formula & symmetry & system & functional & energy relative to the unstrained cell [meV/atom] & shear stress [GPa] \\
\hline
HfGeO4 & I41/a & +2.25% shear strain between [100] and [001] & CHGNet 0.3.0 (machine-learned potential) & 0.841 & 1.242 \\